DFT results

formula & case & theory & remark & result \\
\hline
substitutional Ge on the Si site at the C49-TiSi2(021)/Si(110) interface & sheet concentration of 1.19×10¹⁴ atoms/cm² & DFT (r2SCAN) & an idealized interface; this method failed its lab check & n-SBH shift relative to the undoped interface -0.01 eV \\
ML MoSe2/TiS2 & - & r2SCAN+rVV10 with HSE06 band edges & this method failed a lab check: a barrier's change between two contacts, against spectra & Ec − EF at the interface 1.72 eV; EF − Ev at the interface 0.085 eV \\
Al0.875Ga0.125As/In0.375Al0.625P heterojunction on a (001) AlP0.8125Sb0.1875 substrate & - & HSE06+SOC & - & conduction band lineup (In0.375Al0.625P measured from Al0.875Ga0.125As) -0.052 eV; valence band lineup (Al0.875Ga0.125As measured from In0.375Al0.625P) 0.373 eV; calculated band gap of Al0.875Ga0.125As 1.876 eV; calculated band gap of In0.375Al0.625P 2.197 eV \\
ScAl3N4(010) [wurtzite (11-20)] grown on CaNb2O4(010) & - & r2SCAN+rVV10 & - & ideal work of separation 1.20 J m⁻²; minimum interfacial distance 2.08 angstrom; interface dipole potential -0.21 eV \\
WY in contact with a-HfO2 & - & r2SCAN with HSE06 band edges & a learned potential made the glass; doubtful & EF − Ev at the interface 4.502 eV \\
Rh3Se8 contact to 4H-SiC(0001) & - & DFT (r2SCAN) & - & interface energy per unit area 1.32 J m⁻² \\
LaH2 contact to CdTe(110) & - & r2SCAN with HSE06 band edges & this method failed its lab check & Ec − EF at the interface 0.05 eV; EF − Ev at the interface 1.20 eV \\
P21 Te2O5(100) on Pnma Ca2Si(001) & - & r2SCAN+rVV10 with HSE06 band edges & - & valence band lineup (Te2O5 measured from Ca2Si) -2.73 eV; conduction band lineup (Te2O5 measured from Ca2Si) -0.07 eV \\
Pd3Pb contact to GaAs(100) & - & DFT (r2SCAN) & - & interface energy per unit area 0.35 J m⁻² \\
Se-for-Si substitution at the abrupt interface of SiO2 with (111)-oriented Si & sheet concentration of 0.49×10¹⁴ atoms/cm² & DFT (r2SCAN) & another sort of site lies lower; an idealized interface; this method failed its lab check & interfacial segregation energy (Si bulk reference) -0.12 eV; electron potential energy step due to the dopant, SiO2 side minus Si side -0.44 eV \\
AgInSe2(101)/AgAlTe2(101) heterojunction, coincidence cell 2 & - & r2SCAN+rVV10 with dielectric-dependent hybrid r2SCAN band edges & not checked against measurements & valence band lineup (AgInSe2 measured from AgAlTe2) -0.32 eV; conduction band lineup (AgInSe2 measured from AgAlTe2) -1.55 eV \\
hexagonal GaN(0001)A/Li3PO4(101) heterojunction & - & r2SCAN+rVV10 with HSE06 band edges & - & valence band lineup (GaN measured from Li3PO4) 2.27 eV; conduction band lineup (GaN measured from Li3PO4) -2.49 eV \\
crystalline OsTa on amorphous HfSiO4 with 4.5 O/nm² between them & - & DFT (r2SCAN) & a learned potential made the glass & metal work function after separation from the dielectric 4.881 eV; unrelaxed work of adhesion 2.203 J m⁻² \\
crystalline Zr3WN4 in contact with a-HfSiO4, interfacial oxygen 2 nm⁻² & - & DFT (r2SCAN) & a learned potential made the glass & metal work function after separation from the dielectric 4.329 eV; unrelaxed work of adhesion 2.964 J m⁻² \\
ZrNBr on BiI3 & - & r2SCAN+rVV10 & - & interlayer adhesion energy 10.49 meV/Å^2; d_interlayer 3.662 angstrom; interface dipole energy -0.02 eV \\
ZnAs(010) grown on CaF2(110) & - & r2SCAN+rVV10 & - & ideal work of separation 0.49 J m⁻²; minimum interfacial distance 2.00 angstrom; interface dipole potential 1.46 eV \\